the rutile WO2 (1 0 1) surface (P4_2/mnm, #136) (9.4 Å thick film) was studied in r2SCAN+SOC, where its density of states within about 0.2 eV of the Fermi level equals 0.151 states/eV per atom.

Within DFT-PBEsol, RbLi2BiCl6 (R-3, #148) is found to have a lattice constant a of 6.568 Å, a lattice constant c of 23.52 Å, a density of 2.953 g/cm³, a mean distance to the nearest neighbour of 2.628 Å and a shortest distance between two atoms of 2.538 Å.

VCu2 (Immm, #71) was studied in DFT-r2SCAN, where its volume equals 12.0 Å³/atom.

Within optB88-vdW, the (100) surface of AuSnAs (C2) (6.7 Å film) is found to have a surface energy of 0.49 J/m2.

A neutral vacancy on the O sublattice (v_O) (site 4 of 4) in ZnV2O4 (R3m, #160) (vs. pure elements, 28 atoms/cell) was studied in WC (remark: doubtful: it includes the strain energy of another functional's geometry), where its formation energy equals 5.32 eV.

A Mg dopant on a Ni site (Mg_Ni) in NiAg2CuO4 (P2/m, #10) (1 out of 4) was studied in PBEsol+DMFT, where its largest lasting moment of a d shell in the paramagnet equals 0.737 μB and its largest instantaneous moment of a d shell equals 1.249 μB.

A neutral Ni vacancy (site 2 of 3) in Ca2Ni3P4 (P-4m2) (36-atom cell) was studied in DFT-r2SCAN, where its mean outward shift of the defect site's first shell of neighbours equals 0.004 Å and its largest shift of a host atom equals 0.058 Å.

Within DFT-PBEsol, a Si dopant on an As site (Si_As) (next to 1 Al and 3 In) in ordered In0.5Al0.5As0.5Sb0.5 (P3m1, #156) (1 out of 8) is found to have a computed gap between filled and empty levels of 0.000 eV.

Si substituting for Ga in KGaSb4 (Pnma) (1 in 8) was studied in DFT-PBEsol (remark: doubtful), where its substitution energy equals 0.56 eV.

A Ti dopant on a Si site (Ti_Si) in Ni2SiO4 spinel (1 out of 4) was studied in DFT-PBEsol, where its computed widest gap near the Fermi level equals 0.702 eV and its computed gap between filled and empty levels equals 0.702 eV.

TaIr2Cu (P4/mmm) was studied in DFT-PBEsol, where its density of states within about 0.4 eV of the Fermi level equals 0.296 states/eV per atom.

Li substituting for Au in Y3Au2Al7 (R-3m) (25% Li) was studied in DFT-r2SCAN, where its lattice constant a equals 5.525 Å, its lattice constant c equals 26.07 Å, its mean distance from the doped site to its 6 nearest neighbours equals 2.664 Å and its change in volume per atom equals -0.439 %.